First-principles data

- SrAg6Si2 in P4/mmm, tetragonal, fixed CaAg6Si2 cell: GGA-PBEsol (remark: doubtful) shear modulus (Hill average) 43.67 GPa, Young's modulus (Hill average) 115.8 GPa, elastic constant C12 62.84 GPa, elastic constant C33 158.4 GPa, Poisson's ratio (Hill average) 0.325, longitudinal speed of sound in a polycrystal 4.530 km/s
- Pb4SnS3Se2 in I4/mmm, tetragonal: N12 shear modulus (Hill average) 29.40 GPa, Young's modulus (Hill average) 74.11 GPa, elastic constant C11 90.71 GPa, elastic constant C12 51.48 GPa, elastic constant C13 14.61 GPa
- Ba3SiBr2 in Immm, orthorhombic: PET-MAD-S 1.6 (machine-learned potential) shear modulus (Hill average) 11.69 GPa, Young's modulus (Hill average) 29.94 GPa, Poisson's ratio (Hill average) 0.280, longitudinal speed of sound in a polycrystal 3.014 km/s, transverse speed of sound in a polycrystal 1.665 km/s, elastic Debye temperature 162.4 K
- Hf2SnSe6 in P-31m: BEEF-vdW shear modulus (Hill average) 11.59 GPa, Young's modulus (Hill average) 29.30 GPa, elastic constant C11 85.85 GPa, elastic constant C12 24.34 GPa, elastic constant C13 4.09 GPa, elastic constant C33 15.45 GPa
- La4PdPt3Si4 in Cc: PET-OMat-S (machine-learned potential) shear modulus (Hill average) 26.17 GPa, Young's modulus (Hill average) 72.21 GPa, highest zone-centre vibration of the computed cell 324.9 cm⁻¹, energy relative to the C2 order 0.068 meV/atom, Poisson's ratio (Hill average) 0.379, longitudinal speed of sound in a polycrystal 4.007 km/s
- Zn2In2S2Se3 in P-3m1, trigonal: rev-vdW-DF2 shear modulus (Hill average) 16.92 GPa, Young's modulus (Hill average) 44.18 GPa, elastic constant C11 80.58 GPa, elastic constant C12 34.16 GPa, elastic constant C13 15.86 GPa
- Ni7Ag in Fm-3m, cubic: EAM (force field) shear modulus (Hill average) 63.91 GPa, Young's modulus (Hill average) 166.9 GPa, elastic constant C11 192.3 GPa, elastic constant C12 119.2 GPa, elastic constant C44 92.89 GPa, Poisson's ratio (Hill average) 0.306
- PbTiAs2O8 in C2/m, monoclinic: MACE-MPA-0 (machine-learned potential) shear modulus (Hill average) 35.78 GPa, Young's modulus (Hill average) 87.39 GPa, Poisson's ratio (Hill average) 0.221, longitudinal speed of sound in a polycrystal 4.477 km/s, transverse speed of sound in a polycrystal 2.679 km/s, elastic Debye temperature 359.5 K
- Ga2Al4P5As in P3m1, trigonal: GFN1-xTB (tight binding) shear modulus (Hill average) 33.72 GPa, Young's modulus (Hill average) 84.95 GPa, elastic constant C11 109.9 GPa, elastic constant C12 37.96 GPa, elastic constant C13 29.84 GPa, elastic constant C33 115.1 GPa
- Y3Co2In4 in P-6, hexagonal: PET-OMat-S (machine-learned potential) shear modulus (Hill average) 36.26 GPa, Young's modulus (Hill average) 93.16 GPa, elastic constant C11 114.2 GPa, elastic constant C12 45.19 GPa, elastic constant C13 59.32 GPa, elastic constant C33 93.53 GPa
- CoRhAg14 in Cmmm: PET-OMat-S (machine-learned potential) shear modulus (Hill average) 27.74 GPa, Young's modulus (Hill average) 75.96 GPa, Poisson's ratio (Hill average) 0.369, longitudinal speed of sound in a polycrystal 3.639 km/s, transverse speed of sound in a polycrystal 1.656 km/s, elastic Debye temperature 215.5 K
- La6C2InSb in Fm-3m, cubic: MACE-MPA-0 (machine-learned potential) shear modulus (Hill average) 26.98 GPa, Young's modulus (Hill average) 69.68 GPa, elastic constant C11 94.66 GPa, elastic constant C12 36.24 GPa, elastic constant C44 25.58 GPa, Poisson's ratio (Hill average) 0.291
- Mg4SSe2Te in I-42m, tetragonal: AM05 shear modulus (Hill average) 15.32 GPa, Young's modulus (Hill average) 41.25 GPa, elastic constant C11 57.03 GPa, elastic constant C12 38.68 GPa, elastic constant C13 38.85 GPa
- CdGa2SnAs4 in I-42m, tetragonal: r²SCAN shear modulus (Hill average) 34.31 GPa, Young's modulus (Hill average) 87.07 GPa, elastic constant C11 93.22 GPa, elastic constant C12 47.20 GPa, elastic constant C13 47.37 GPa
- CdO in Fm-3m, cubic: PET-OMat-S (machine-learned potential) shear modulus (Hill average) 42.26 GPa, Young's modulus (Hill average) 113.7 GPa, elastic constant C11 174.8 GPa, elastic constant C12 96.48 GPa, elastic constant C44 44.48 GPa, Poisson's ratio (Hill average) 0.345
- SrTiSb in I4/mmm, tetragonal: SevenNet-l3i5 (machine-learned potential) (remark: doubtful: it relaxed to a cell whose proportions differ from the given one's by over 8%) shear modulus (Hill average) 19.38 GPa, Young's modulus (Hill average) 49.88 GPa, elastic constant C11 67.48 GPa, elastic constant C12 30.13 GPa, elastic constant C13 28.31 GPa, elastic constant C33 48.30 GPa
- TlSr2BiO5 in Immm, orthorhombic: SevenNet-l3i5 (machine-learned potential) shear modulus (Hill average) 34.81 GPa, Young's modulus (Hill average) 90.97 GPa, Poisson's ratio (Hill average) 0.307, longitudinal speed of sound in a polycrystal 4.241 km/s, transverse speed of sound in a polycrystal 2.240 km/s, elastic Debye temperature 285.6 K
- Sc4AsS4 in I4/m, tetragonal: MACE-MPA-0 (machine-learned potential) shear modulus (Hill average) 52.90 GPa, Young's modulus (Hill average) 127.4 GPa, elastic constant C11 157.6 GPa, elastic constant C12 22.83 GPa, elastic constant C13 24.04 GPa, elastic constant C33 192.2 GPa
- Ti4CoAu in P4/mmm, tetragonal: EAM (force field) (remark: doubtful: it relaxed to a cell whose proportions differ from the given one's by over 8%) shear modulus (Hill average) 32.66 GPa, Young's modulus (Hill average) 89.61 GPa, elastic constant C11 154.4 GPa, elastic constant C12 78.31 GPa, elastic constant C13 113.0 GPa, elastic constant C33 138.3 GPa
- YSn2 in P6/mmm, hexagonal: SevenNet-0 (machine-learned potential) (remark: doubtful: it relaxed to a cell whose proportions differ from the given one's by over 8%) shear modulus (Hill average) 10.66 GPa, Young's modulus (Hill average) 29.82 GPa, elastic constant C11 82.47 GPa, elastic constant C12 74.65 GPa, elastic constant C13 18.65 GPa, elastic constant C33 70.63 GPa
- IrCo5 in P-62m, hexagonal: MACE-MPA-0 (machine-learned potential) shear modulus (Hill average) 102.9 GPa, Young's modulus (Hill average) 265.7 GPa, elastic constant C11 367.4 GPa, elastic constant C12 156.1 GPa, elastic constant C13 115.8 GPa, elastic constant C33 400.6 GPa
- Pd8Al in I4/mmm, tetragonal: PET-OMat-S (machine-learned potential) shear modulus (Hill average) 37.05 GPa, Young's modulus (Hill average) 103.4 GPa, Poisson's ratio (Hill average) 0.395, longitudinal speed of sound in a polycrystal 4.466 km/s, transverse speed of sound in a polycrystal 1.858 km/s, elastic Debye temperature 253.2 K
- Cs4CdAs2 in R-3m, rhombohedral: PET-OMAD-S+D3(BJ) (machine-learned potential) shear modulus (Hill average) 5.79 GPa, Young's modulus (Hill average) 15.33 GPa, elastic constant C11 25.13 GPa, elastic constant C12 11.56 GPa, elastic constant C13 7.77 GPa, elastic constant C33 26.58 GPa
- Hg2Cd2S2TeSe in P1: Stillinger-Weber (force field) shear modulus (Hill average) 24.42 GPa, Young's modulus (Hill average) 63.78 GPa, highest zone-centre vibration of the computed cell 354.2 cm⁻¹, energy relative to the R3m order -11.00 meV/atom, Poisson's ratio (Hill average) 0.306, longitudinal speed of sound in a polycrystal 3.608 km/s
- Zr2HgAl in P4/mmm, tetragonal: SevenNet-l3i5 (machine-learned potential) shear modulus (Hill average) 30.89 GPa, Young's modulus (Hill average) 84.45 GPa, elastic constant C11 137.2 GPa, elastic constant C12 93.69 GPa, elastic constant C13 93.79 GPa, elastic constant C33 119.5 GPa
- LuZrSbO6 in P312, trigonal: GGA-PBEsol shear modulus (Hill average) 74.65 GPa, Young's modulus (Hill average) 193.2 GPa, elastic constant C11 295.5 GPa, elastic constant C12 140.5 GPa, elastic constant C13 108.5 GPa
- CdPtF6 in P-31c, trigonal: MACE-MPA-0 (machine-learned potential) shear modulus (Hill average) 14.73 GPa, Young's modulus (Hill average) 38.51 GPa, elastic constant C11 42.66 GPa, elastic constant C12 21.02 GPa, elastic constant C13 29.59 GPa, elastic constant C33 66.96 GPa
- CdZn4S2Se3 in I-4m2, tetragonal: PBEsol+D3(BJ) shear modulus (Hill average) 26.17 GPa, Young's modulus (Hill average) 70.19 GPa, elastic constant C11 112.6 GPa, elastic constant C12 41.05 GPa, elastic constant C13 63.95 GPa
- ScZrNi4Al2 in P-6m2, hexagonal: SevenNet-l3i5 (machine-learned potential) shear modulus (Hill average) 46.72 GPa, Young's modulus (Hill average) 126.5 GPa, elastic constant C11 213.0 GPa, elastic constant C12 121.9 GPa, elastic constant C13 105.3 GPa, elastic constant C33 206.6 GPa
- Ti5Co4Ag in P4/mmm: SevenNet-l3i5 (machine-learned potential) shear modulus (Hill average) 33.80 GPa, Young's modulus (Hill average) 93.89 GPa, elastic constant C11 183.5 GPa, elastic constant C12 128.2 GPa, elastic constant C13 123.7 GPa, elastic constant C33 157.7 GPa
- PbHgTe2 in C2/m, monoclinic: MACE-MPA-0 (machine-learned potential) shear modulus (Hill average) 8.36 GPa, Young's modulus (Hill average) 23.29 GPa, Poisson's ratio (Hill average) 0.393, longitudinal speed of sound in a polycrystal 2.365 km/s, transverse speed of sound in a polycrystal 0.992 km/s, elastic Debye temperature 104.8 K
- Cd2Zn2SeTe3 in P-4m2, tetragonal: Stillinger-Weber (force field) shear modulus (Hill average) 22.83 GPa, Young's modulus (Hill average) 59.75 GPa, elastic constant C11 80.15 GPa, elastic constant C12 32.23 GPa, elastic constant C13 41.68 GPa, elastic constant C33 77.61 GPa